First-principles data

Calculations on Ge₇Sn (space group Cm) with PBEsol yield a formation energy of 0.02 eV/atom.
Calculations on Ga₃PbCo₃Mn (space group R3) (ε_biax = +2% in the (0001) plane, all other strains zero) with PBEsol (remark: doubtful) yield a density of states within about 0.2 eV of the Fermi level of 0.435 states/eV per atom and a spin polarisation near the Fermi level of -23.08 %.
With PBE, we obtain for MnNiAs (space group Pmm2) (remark: doubtful) a volume of 13.6 Å³/atom.
Calculations on SnPbLa₂S₆ (space group P2₁/c) (-2.4% axial strain in the [100] direction) with PBEsol yield a lattice constant a of 9.534 Å, a lattice constant b of 6.738 Å, a lattice constant c of 7.551 Å, a density of 5.451 g/cm³, a mean distance to the nearest neighbour of 2.653 Å and a shortest distance from Sn to its first shell of neighbours of 2.481 Å.
With PBEsol, we obtain for GeSc₂SeTe₃ (space group Imm2) (-2.25% biaxial strain parallel to (100)) a longest distance from Sc to its first shell of neighbours of 2.929 Å and a strain normal to the (100) plane of 0.411 %.
In the lab, GaAgTe2 (I-42d) shows a formation enthalpy of -119.6 kJ/mol, or -0.3099 eV/atom (298 K, EMF). With revPBE+D3, we obtain for GaAgTe₂ (space group R3̄m) (remark: doubtful: it includes the strain energy of another functional's geometry) a formation energy of -0.21 eV/atom.
With PET-MAD-S 1.6+D3(BJ) (machine-learned potential), we obtain for Bi₂Sb₂Se₃Te₃ (space group Cm) (ε_biax = +3% in the (001) plane, all other strains zero) an energy relative to the unstrained cell of 10.81 meV/atom and a mean in-plane stress, positive in tension of 1.697 GPa.
With r2SCAN, we obtain for SnCdCu₂O₄ (space group P4mm) a density of states within about 0.2 eV of the Fermi level of 0.282 states/eV per atom and a spin polarisation near the Fermi level of -18.07 %.